DFT results

| Compound | Space group | System | Functional | Remark | Result |
|---|---|---|---|---|---|
| C15 LaPt2 | Fd-3m | r2SCAN structure | LAK + Boltzmann transport with a constant mean free path | the same calculation in r2SCAN missed its lab check | apparent carrier density from the size of the mean Hall coefficient at 295 K 0.376 ×10²² cm⁻³; Hall mobility at 295 K per nm of mean free path 6.55 cm²/(V s) |
| niobium triselenide (NbSe$_3$) | P2$_1$/m, monoclinic | geometry optimized at the r²SCAN level, axis convention b < a < c | HSE06 + Boltzmann transport with a constant mean free path | the same calculation in r2SCAN missed its lab check; without dispersion, so weakly bound layers or chains may lie too far apart; so anisotropic that a polycrystal's value can lie far from the mean; numerically unsure, as it hardly conducts in one direction | apparent carrier density from the size of the mean Hall coefficient at 295 K 0.0931 ×10²² cm⁻³ |
| C15 LuRh2 | Fd-3m | r2SCAN structure | PBEsol + Boltzmann transport with a constant mean free path | the same calculation in r2SCAN missed its lab check | apparent carrier density from the size of the mean Hall coefficient at 295 K 3.36 ×10²² cm⁻³; Hall mobility at 295 K per nm of mean free path 1.19 cm²/(V s) |
| Nb$_6$Zn$_7$ | R$\bar{3}$m, rhombohedral | r2SCAN-optimized geometry | r2SCAN + spin-orbit coupling + Boltzmann transport with a constant mean free path | the same calculation in r2SCAN missed its lab check | apparent carrier density from the size of the mean Hall coefficient at 295 K 0.963 ×10²² cm⁻³; Hall mobility at 295 K per nm of mean free path 2.03 cm²/(V s) |
| TiPdGe | Pnma, orthorhombic | geometry optimized at the r²SCAN level, axis convention b < a < c | LAK + Boltzmann transport with a constant mean free path | the same calculation in r2SCAN missed its lab check; its Fermi surface is small, so slight doping could change this greatly | apparent carrier density from the size of the mean Hall coefficient at 295 K 0.129 ×10²² cm⁻³; Hall mobility at 295 K per nm of mean free path 2.95 cm²/(V s) |
| AlB2-type zirconium diboride | - | r2SCAN-optimized geometry | HSE06 + Boltzmann transport with a constant mean free path | the same calculation in r2SCAN missed its lab check | apparent carrier density from the size of the mean Hall coefficient at 295 K 0.391 ×10²² cm⁻³; Hall mobility at 295 K per nm of mean free path 7.08 cm²/(V s) |
| BaCu$_6$As$_2$ | P4/mmm, tetragonal | r2SCAN-optimized geometry | r2SCAN + spin-orbit coupling + Boltzmann transport with a constant mean free path | the same calculation in r2SCAN missed its lab check | apparent carrier density from the size of the mean Hall coefficient at 295 K 2.15 ×10²² cm⁻³; Hall mobility at 295 K per nm of mean free path 1.67 cm²/(V s) |
| YPd$_2$Si$_2$ | I4/mmm, tetragonal | r2SCAN-optimized geometry | LAK + Boltzmann transport with a constant mean free path | the same calculation in r2SCAN missed its lab check | apparent carrier density from the size of the mean Hall coefficient at 295 K 12.2 ×10²² cm⁻³; Hall mobility at 295 K per nm of mean free path 0.452 cm²/(V s) |
| Ba$_3$CrN$_3$ | P6$_3$/m, hexagonal | r2SCAN-optimized geometry | r2SCAN + spin-orbit coupling + Boltzmann transport with a constant mean free path | the same calculation in r2SCAN missed its lab check; the structure isn't fully relaxed; so anisotropic that a polycrystal's value can lie far from the mean; numerically unsure, as it hardly conducts in one direction | apparent carrier density from the size of the mean Hall coefficient at 295 K 0.0442 ×10²² cm⁻³ |
| Ti$_2$Ni$_2$In | P4$_2$/mnm, tetragonal | r2SCAN-optimized geometry | PBEsol + Boltzmann transport with a constant mean free path | the same calculation in r2SCAN missed its lab check; so anisotropic that a polycrystal's value can lie far from the mean | apparent carrier density from the size of the mean Hall coefficient at 295 K 1.21 ×10²² cm⁻³; Hall mobility at 295 K per nm of mean free path 3.22 cm²/(V s) |
| molybdenum digermanide (MoGe$_2$) | Pnma, orthorhombic | geometry optimized at the r²SCAN level, axis convention b < a < c | HSE06 + Boltzmann transport with a constant mean free path | the same calculation in r2SCAN missed its lab check; its Fermi surface is small, so slight doping could change this greatly | apparent carrier density from the size of the mean Hall coefficient at 295 K 0.535 ×10²² cm⁻³; Hall mobility at 295 K per nm of mean free path 0.657 cm²/(V s) |
| Zr$_5$Ge$_3$ | P6$_3$/mcm, hexagonal | r2SCAN-optimized geometry | LAK + Boltzmann transport with a constant mean free path | the same calculation in r2SCAN missed its lab check | apparent carrier density from the size of the mean Hall coefficient at 295 K 3.16 ×10²² cm⁻³; Hall mobility at 295 K per nm of mean free path 0.757 cm²/(V s) |
| LiLaBi$_2$ | P4/nmm, tetragonal | r2SCAN-optimized geometry | r2SCAN + spin-orbit coupling + Boltzmann transport with a constant mean free path | the same calculation in r2SCAN missed its lab check; without dispersion, so weakly bound layers or chains may lie too far apart; so anisotropic that a polycrystal's value can lie far from the mean | apparent carrier density from the size of the mean Hall coefficient at 295 K 0.0794 ×10²² cm⁻³; Hall mobility at 295 K per nm of mean free path 16.3 cm²/(V s) |
| B2 YIn | Pm-3m | r2SCAN structure | r2SCAN + Boltzmann transport with a constant mean free path | this method missed its lab check | apparent carrier density from the size of the mean Hall coefficient at 295 K 1.02 ×10²² cm⁻³; Hall mobility at 295 K per nm of mean free path 2.73 cm²/(V s) |
| SrPtGe$_3$ | I4mm, tetragonal | r2SCAN-optimized geometry | r2SCAN + spin-orbit coupling + Boltzmann transport with a constant mean free path | the same calculation in r2SCAN missed its lab check | apparent carrier density from the size of the mean Hall coefficient at 295 K 4.56 ×10²² cm⁻³; Hall mobility at 295 K per nm of mean free path 0.730 cm²/(V s) |
| A15 Ta$_3$Sn | - | r2SCAN-optimized geometry | r2SCAN + spin-orbit coupling + Boltzmann transport with a constant mean free path | the same calculation in r2SCAN missed its lab check | apparent carrier density from the size of the mean Hall coefficient at 295 K 1.81 ×10²² cm⁻³; Hall mobility at 295 K per nm of mean free path 3.13 cm²/(V s) |